DFT results

Ba$_{2}$TlNbO$_{6}$ (Fm$\bar{3}$m)
functional: SCAN+rVV10
enthalpy of formation: -2.71 eV/atom

BeCd$_{3}$S$_{2}$Se$_{2}$ (R3m)
functional: PET-OMAD-S (machine-learned potential)
enthalpy of formation: -0.61 eV/atom

MgZnHg$_{4}$Se$_{4}$Te$_{2}$ (Cm)
functional: GGA-PBEsol
enthalpy of formation: -0.40 eV/atom

CaYCdAg (F$\bar{4}$3m)
functional: MACE-MPA-0 (machine-learned potential)
enthalpy of formation: -0.33 eV/atom

Al3NPAs (P3m1)
functional: vdW-DF3-opt2
enthalpy of formation: -0.59 eV/atom

ScZrSnC (P$\bar{3}$m1)
functional: DFT-LDA
enthalpy of formation: -0.83 eV/atom

Rb$_{2}$Sc$_{2}$F$_{4}$BrCl$_{3}$ (I4mm)
functional: PET-MAD-S 1.6 (machine-learned potential)
enthalpy of formation: -3.21 eV/atom

hR24-WB3 (R-3m)
functional: HSE
remark: doubtful: it includes the strain energy of another functional's geometry
enthalpy of formation: -0.31 eV/atom

Ti2S (P63/mmc)
functional: RPA@r²SCAN
enthalpy of formation: -1.12 eV/atom

CaMgAgAuGa (C222$_{1}$)
functional: r²SCAN+SOC
enthalpy of formation: -0.46 eV/atom

W$_{8}$Pd (I4/mmm)
functional: r²SCAN
enthalpy of formation: 0.18 eV/atom

SrCaSn$_{3}$O$_{8}$ (Cm)
functional: HSE
enthalpy of formation: -2.15 eV/atom

ZrTiZnN (P2/m)
functional: HSE
enthalpy of formation: -1.02 eV/atom

YScInN$_{3}$ (P3m1)
functional: WC
remark: doubtful: it includes the strain energy of another functional's geometry
enthalpy of formation: -1.43 eV/atom

CsRbSrTe2O8 (R3m)
functional: r²SCAN+D3(BJ)
enthalpy of formation: -1.70 eV/atom

Ba$_{2}$HFCl$_{2}$ (P$\bar{4}$m2)
functional: r²SCAN
enthalpy of formation: -2.75 eV/atom

MgCu2SbS4 (I-42m)
functional: HSE
enthalpy of formation: -0.53 eV/atom

ordered Cd$_{0.4}$Zn$_{0.6}$S$_{0.2}$Te$_{0.8}$ (R3m)
functional: HSE
enthalpy of formation: -0.60 eV/atom

WRuCo$_{2}$ (I$\bar{4}$m2)
functional: r²SCAN
enthalpy of formation: 0.10 eV/atom

InTiZnGa (Pmmm)
functional: HSE
enthalpy of formation: -0.25 eV/atom

Au2ZnGeS4 (I-42m, no. 121)
functional: PET-MAD-S 1.6 (machine-learned potential)
enthalpy of formation: -0.31 eV/atom

Zr$_{4}$PdAg (P4/mmm)
functional: GGA-PBEsol
enthalpy of formation: -0.31 eV/atom

La$_{2}$Au (Fm$\bar{3}$m)
functional: GGA-PBEsol
enthalpy of formation: -0.34 eV/atom

Sr$_{6}$Mg$_{3}$Zn$_{2}$Cu (Cmmm)
functional: PET-MAD-S 1.6 (machine-learned potential)
enthalpy of formation: -0.06 eV/atom

Ca$_{2}$N$_{2}$Cl (C2/c)
functional: HSE
enthalpy of formation: -1.17 eV/atom

NbVCN (P$\bar{6}$m2)
functional: PET-OMat-S (machine-learned potential)
enthalpy of formation: -0.58 eV/atom

MnCoNiTl (F$\bar{4}$3m)
functional: GGA-PBEsol
enthalpy of formation: 0.24 eV/atom

GaVO$_{4}$ (Cmcm)
functional: r²SCAN
enthalpy of formation: -2.33 eV/atom

ordered Ba$_{0.5}$Sr$_{0.5}$PdSiGe$_{2}$ (Amm2)
functional: vdW-DF3-opt1
enthalpy of formation: -0.59 eV/atom

Mg2CdS2Se (Cmc21)
functional: AM05
enthalpy of formation: -1.06 eV/atom

AuSn$_{2}$ (Fm$\bar{3}$m)
functional: HSE
enthalpy of formation: -0.05 eV/atom
experiment: AuSn2 (Pbca): formation enthalpy = -10.14 kcal/mol (298.15 K)

K$_{2}$LiAs (R3m)
functional: HSE
enthalpy of formation: -0.45 eV/atom